According to DFT-LDA, C1 N1 Nb1 Ta1 (space group No. 123) has a N(E) within ~0.2 eV of EF of 0.405 states/eV per atom and a ⟨vF⟩ of 8.541 10⁵ m/s.
According to WC, Co4 Ga1 Mn2 Tl1 (space group No. 166) has a N(E) within ~0.2 eV of EF of 0.765 states/eV per atom, a DOS spin polarization near EF of 41.10 % and a maximum spin magnetic moment on a single atom of 2.849 μ_B.
According to GGA-PBEsol, L12 Ni3Pd (space group No. 221) (no spin) (remark: doubtful: the average over energy may be far from the value at the Fermi level itself, and can even change the other way) has a N(E) within ~0.2 eV of EF of 2.797 states/eV per atom.
According to RPBE, Mo1 O5 W1 (space group No. 107) has a N(E) within ~0.2 eV of EF of 0.394 states/eV per atom.
According to GGA-PBE, VWSSe3 (space group P3m1) (+3% biaxial strain in the (0001) plane) has a N(E) within ~0.2 eV of EF of 0.173 states/eV per atom, a DOS spin polarization near EF of -52.43 % and a maximum spin magnetic moment on a single atom of 1.170 μ_B.
According to DFT-LDA, B3 N4 Sc1 (space group No. 25) (on the lattice of AlB3N4) has a N(E) within ~0.2 eV of EF of 0.170 states/eV per atom.
According to r²SCAN, Au2 Li1 Sb2 (space group No. 139) (at 1.5 GPa) has a N(E) within ~0.2 eV of EF of 0.226 states/eV per atom.
According to r²SCAN, C1 N1 V2 (space group No. 123) (-0.8% biaxial strain in the (110) plane) has a N(E) within ~0.2 eV of EF of 0.629 states/eV per atom, a ⟨vF⟩ of 4.773 10⁵ m/s, a strain energy of 2.730 meV atom⁻¹ and a mean biaxial stress (tension positive) of -6.359 GPa.
According to GGA-PBEsol, Li3Hg (space group Fm-3m) (+0.8% biaxial strain in the (110) plane) has a N(E) within ~0.2 eV of EF of 0.415 states/eV per atom, a ⟨vF⟩ of 7.952 10⁵ m/s, a strain energy of 0.256 meV atom⁻¹ and a mean biaxial stress (tension positive) of 0.385 GPa.
At the revTPSS level, PtPdSi2 (space group Pmc21) (+2% uniaxial strain along [001], other dimensions held) shows a N(E) within ~0.2 eV of EF of 0.250 states/eV per atom.
According to WC, Al1 In5 Pt3 (space group No. 156) has a N(E) within ~0.2 eV of EF of 0.376 states/eV per atom.
According to r²SCAN, Pb5C3Ge2 (space group P3m1) has a N(E) within ~0.2 eV of EF of 0.259 states/eV per atom.
According to BLYP, C1 Ru1 Zr1 (space group No. 189) has a N(E) within ~0.2 eV of EF of 0.511 states/eV per atom, a modulus of rigidity (Hill average) of 101.1 GPa, a Hill-averaged Young's modulus of 262.9 GPa, a C11 of 344.7 GPa, a C12 of 151.9 GPa and a C13 of 156.4 GPa.
According to r²SCAN, Fe1 Ni1 (space group No. 166) has a N(E) within ~0.2 eV of EF of 0.824 states/eV per atom, a ⟨vF⟩ of 3.897 10⁵ m/s, a DOS spin polarization near EF of -67.72 % and a maximum spin magnetic moment on a single atom of 2.781 μ_B. When Fe0.5Ni0.5 (alloy, Fm-3m) is measured, the ordered moment is 2.6 μB (for Fe, neutron diffraction and magnetometry).
According to GGA-PBE, O1 Ti1 (space group No. 131) (at 10 GPa) (remark: doubtful) has a N(E) within ~0.2 eV of EF of 0.545 states/eV per atom.
At the r²SCAN level, Al8 Ca1 Zr1 (space group No. 12) (on the lattice of BaZrAl8) shows a N(E) within ~0.2 eV of EF of 0.343 states/eV per atom.
According to GGA-PBEsol, Mo1 W1 (space group No. 166) has a N(E) within ~0.2 eV of EF of 0.775 states/eV per atom.
According to GGA-PBE, gamma-CuTi-type TiAg has a N(E) within ~0.2 eV of EF of 0.452 states/eV per atom and a ⟨vF⟩ of 4.027 10⁵ m/s.
At the r²SCAN level, Ca1 Y1 (space group No. 221) shows a N(E) within ~0.2 eV of EF of 1.640 states/eV per atom and a ⟨vF⟩ of 2.305 10⁵ m/s.
According to GGA-PBEsol, rocksalt ZrN has a N(E) within ~0.2 eV of EF of 0.332 states/eV per atom and a ⟨vF⟩ of 10.24 10⁵ m/s.
At the r²SCAN level, Ga1 S2 Se1 Ti2 (space group No. 5) (+2.4% uniaxial strain along [010]) shows a N(E) within ~0.2 eV of EF of 0.613 states/eV per atom.
At the r²SCAN level, an isolated sheet of Ta1 Te4 W1 shows a N(E) within ~0.2 eV of EF of 0.584 states/eV per atom.
At the r²SCAN level, Pb2NbSnO6 (space group P4/mmm) shows a N(E) within ~0.2 eV of EF of 0.378 states/eV per atom.
At the AM05 level, Ga2 Ge2 Li1 Mg1 (space group No. 156) (+6.75% shear strain between [0001] and [1-100]) shows a N(E) within ~0.2 eV of EF of 0.294 states/eV per atom, a strain energy of 7.389 meV atom⁻¹ and a tangential stress of 1.922 GPa.
At the GGA-PBEsol level, Hf1 N5 Ta2 Zr2 (space group No. 166) shows a N(E) within ~0.2 eV of EF of 0.343 states/eV per atom.
According to GGA-PBEsol, C4 Ge1 Pb5 (space group No. 160) has a N(E) within ~0.2 eV of EF of 0.193 states/eV per atom.
At the AM05 level, Cu5 Pd1 Sn2 (space group No. 6) (+1% uniaxial strain along [100], other dimensions held) shows a N(E) within ~0.2 eV of EF of 0.307 states/eV per atom.
According to GGA-PBEsol, LaTiGa4 (space group P6/mmm) (on the lattice of SrTiGa4) has a N(E) within ~0.2 eV of EF of 0.589 states/eV per atom.
At the GGA-PBE level, Bi1 Nb1 O6 Pb2 (space group No. 123) shows a N(E) within ~0.2 eV of EF of 0.158 states/eV per atom.
At the GGA-PBEsol level, N3 Ru1 Ta2 (space group No. 174) shows a N(E) within ~0.2 eV of EF of 0.634 states/eV per atom.
According to r²SCAN, Co1 Cu1 (space group No. 187) has a N(E) within ~0.2 eV of EF of 0.588 states/eV per atom, a ⟨vF⟩ of 4.852 10⁵ m/s, a DOS spin polarization near EF of -54.35 % and a maximum spin magnetic moment on a single atom of 1.976 μ_B.
At the DFT-LDA level, L12 Ni3Fe (space group Pm-3m) (at 7.5 GPa) shows a N(E) within ~0.2 eV of EF of 0.811 states/eV per atom, a ⟨vF⟩ of 2.687 10⁵ m/s, a DOS spin polarization near EF of -60.56 % and a maximum spin magnetic moment on a single atom of 2.720 μ_B. Experimentally, Ni3Fe (Cu3Au type, Pm-3m) at ambient pressure has an ordered moment of 2.97 μB (for Fe, ordered, neutron diffraction).